Simulation summary

When a Zn vacancy adjacent to H in an interstitial position in ZnSe (charge -1, atom: Se with 1 H at 1.48 Å and 3 Zn at 2.50 to 2.51 Å, 1.5 Å from the defect) is calculated with r2SCAN ΔSCF (remark: such values missed their lab check, which had only other elements), the Se 3d BE shift vs. pristine crystal is 0.66 eV, the initial-state Se 3d binding-energy shift with respect to the pristine crystal is 0.44 eV and the final-state relaxation contribution to the Se 3d BE shift from the perfect-lattice value is 0.22 eV.